First-principles data

Q: What does r²SCAN+rVV10 give for Au on Pt's site beside a vacancy of Se in free-standing monolayer 1T-PtSe2 (remark: depends on the cell's size; a lower bound, as the guest's own compounds aren't counted; not checked against measurements)?
A: The energy of formation when neutral, platinum-rich, taking gold from its fcc crystal is 2.61 eV and the energy of formation when neutral, selenium-rich, taking gold from its fcc crystal is 2.07 eV.

Task: estimate the rev-vdW-DF2 result for substitutional Rh on the Pd site in a freestanding pentagonal PdSe₂ monolayer (remark: a lower bound, as the guest's own compounds aren't counted; not checked against measurements).
Answer: energy of formation when neutral, selenium-rich, taking rhodium from its fcc crystal 0.49 eV and energy of formation when neutral, palladium-rich, taking rhodium from its fcc crystal 0.87 eV